Simulation summary

gas-phase silylation reaction MoF5 + SiH2Cl2 → Mo(SiHCl2)F4 + HF | ωB97X-D3(BJ) | first reactant's reacting Mo–F bond length 1.81 angstrom | Mayer bond order in reactant 1 of the Mo–F bond involved in the reaction 0.96 | Hirshfeld atomic charge on molybdenum in reactant 1 1.08 e | d(H–Si) of the reacting bond in the second reactant 1.47 angstrom | Mayer bond order (MBO) of the reactive H–Si bond in the second reactant 0.94